| Crystal | System | Theory | Remark | Result |
|---|---|---|---|---|
| amorphous SiO2 with 4.1 OH per nm² | tetrakis(dimethylamido)hafnium adsorbed on a full inhibitor layer of butyltrihydroxysilane (bound by Si(nBu)(OH)3 + H* → SiC4H11O2* + H2O; 2.8 per nm²), less one molecule per cell,, 1.45 nm² cell, gas at 10 Pa | transition-state theory on ωB97M-V//r2SCAN+rVV10 | not checked against measurements; a better pose may have been missed; one patch of a glass that a learned potential made; the slab has a lower form; with estimated vibrations | log10 θeq of the intact molecule at 250 °C, neglecting reactions -7.2 |
| bare Mo(110) | bis(diethylamino)silane adsorbed on a full inhibitor layer of (dimethylamino)trimethylsilane (bound by SiMe3(NMe2) → SiC5H14N* + ½ H2; 2.0 per nm²), less one molecule per cell,, 1.54 nm² cell, gas at 10 Pa | transition-state theory on optB88-vdW//r2SCAN+rVV10 | not checked against measurements; with estimated vibrations | log10 θeq of the intact molecule at 250 °C, neglecting reactions 0.0 |
| clean Cu(111) | RuO4 adsorbed on a full inhibitor layer of methanethiol (bound by MeSH → CH3S* + ½ H2; 6.1 per nm²), A = 1.48 nm², P = 10 Pa | transition-state theory on optB88-vdW//r2SCAN+rVV10 | not checked against measurements; the adsorbed precursor is ionized, so this holds only at about one per cell; with estimated vibrations | log10 θeq of the intact molecule at 250 °C, neglecting reactions -3.2 |
| clean W(110) | Mo(CO)6 adsorbed on a full inhibitor layer of benzotriazole (bound by benzotriazole → C6H5N3*; 2.0 per nm²), less one molecule per cell,, A = 1.48 nm², P = 10 Pa | transition-state theory on optB88-vdW//r2SCAN+rVV10 | not checked against measurements; with estimated vibrations | log10 θeq of the intact molecule at 250 °C, neglecting reactions -9.7 |
| TiN(100) (clean surface) | MoOCl4 adsorbed on a full inhibitor layer of butanal (bound by butanal → C4H7O* + ½ H2; 5.6 per nm²), less one molecule per cell,, A = 1.78 nm², P = 10 Pa | transition-state theory on optB88-vdW//r2SCAN+rVV10 | not checked against measurements; its electronic state is in doubt; the adsorbed precursor is ionized, so this holds only at about one per cell; with estimated vibrations | log10 θeq of the intact molecule at 400 °C, neglecting reactions -1.1 |
| NH2/NH-terminated amorphous Si3N4 (4.3 NH2/nm², 4.3 NH/nm²) | trihydrido(trimethylamine)aluminium adsorbed, A = 1.16 nm², P = 10 Pa | transition-state theory on ωB97M-V//r2SCAN+rVV10 | not checked against measurements; one patch of a glass that a learned potential made; the slab has a lower form | log10 θeq of the intact molecule at 250 °C, neglecting reactions -3.1 |
| OH-terminated amorphous HfO2 (6.7 OH nm⁻²) | HfI4 adsorbed on a full inhibitor layer of trimethoxy(propyl)silane (bound by Si(nPr)(OMe)3 + H* → SiC5H13O2* + CH4O; 2.5 per nm²), less one molecule per cell,, A = 1.19 nm², P = 10 Pa | transition-state theory on ωB97M-V//r2SCAN+rVV10 | not checked against measurements; one patch of a glass that a learned potential made; with estimated vibrations | log10 θeq of the intact molecule at 250 °C, neglecting reactions 0.0 |
| OH-terminated amorphous Al2O3 (7.2 OH nm⁻²) | MoCl5 adsorbed on a full inhibitor layer of dichlorodimethylsilane (bound by SiMe2Cl2 + H* → SiC2H6Cl* + HCl; 3.6 per nm²), A = 1.11 nm², P = 10 Pa | transition-state theory on optB88-vdW//r2SCAN+rVV10 | not checked against measurements; one patch of a glass that a learned potential made; the slab has a lower form; with estimated vibrations | log10 θeq of the intact molecule at 400 °C, neglecting reactions -8.6 |
| clean Ru(0001) | tricarbonyl(trimethylenemethane)ruthenium adsorbed on a full inhibitor layer of bis(dimethylamino)dimethylsilane (bound by SiMe2(NMe2)2 → SiC6H17N2* + ½ H2; 1.9 per nm²), less one molecule per cell,, A = 1.57 nm², P = 10 Pa | transition-state theory on r2SCAN+rVV10 | not checked against measurements; with estimated vibrations | log10 θeq of the intact molecule at 250 °C, neglecting reactions 0.0 |